First-principles data

Compound & Space group & System & Method & Result \\
\hline
Ni2As & Fm-3m & Pt_Ni defect, sublattice concentration 1/16 & DFT-LDA & density of electronic states g(E) within roughly 0.4 eV on either side of the Fermi level 0.794 states/eV per atom \\
Ti4N3 & Cmmm & neutral Ti_i defect, 28-atom simulation cell & TPSS & density of electronic states g(E) within roughly 0.4 eV on either side of the Fermi level 0.492 states/eV per atom \\
AuVNb & Cmmm & - & TM & density of electronic states g(E) within roughly 0.4 eV on either side of the Fermi level 0.779 states/eV per atom; ΔH_mix relative to Nb2Au (Fmmm) and V2Au (Fmmm) 19.60 meV per atom \\
Ni2Zr2P3 & P-1 & Pd_Ni defect (site 1 of 2), sublattice concentration 1/8 & HSE & density of electronic states g(E) within roughly 0.4 eV on either side of the Fermi level 0.293 states/eV per atom \\
Al2FeB2 & P4/mbm & neutral B_i defect, 40-atom simulation cell & vdW-DF2 & density of electronic states g(E) within roughly 0.4 eV on either side of the Fermi level 0.316 states/eV per atom; spin polarization around the Fermi energy 1.93 %; net μ_spin per cell 2.767 μ_B; largest local magnetic moment (spin contribution) 0.477 μ_B \\
TaCuAl6 & P4/mmm & Mn substituting for Cu, 1 in 4 & GGA-PBEsol & density of electronic states g(E) within roughly 0.4 eV on either side of the Fermi level 0.482 states/eV per atom \\
TaHfS2Se2 & P3m1 & neutral S_Se defect (next to 3 Hf), 24-atom simulation cell & HSE06+D3(BJ) & density of electronic states g(E) within roughly 0.4 eV on either side of the Fermi level 0.289 states/eV per atom \\
In3RhLa3Si2 & P31m & - & HSE & density of electronic states g(E) within roughly 0.4 eV on either side of the Fermi level 0.285 states/eV per atom \\
ordered Ti2Ge0.5Si0.5 & P4/mcc & neutral V_Ti defect, 24-atom simulation cell & r²SCAN & density of electronic states g(E) within roughly 0.4 eV on either side of the Fermi level 0.805 states/eV per atom \\
La2Ni3Pd2Au2 & Fmm2 & - & DFT-LDA & density of electronic states g(E) within roughly 0.4 eV on either side of the Fermi level 0.652 states/eV per atom \\
bcc V & - & - & GGA-PBEsol & density of electronic states g(E) within roughly 0.4 eV on either side of the Fermi level 1.638 states/eV per atom \\
Al16Ru7Ti6 & Fm-3m & - & WC & density of electronic states g(E) within roughly 0.4 eV on either side of the Fermi level 0.762 states/eV per atom \\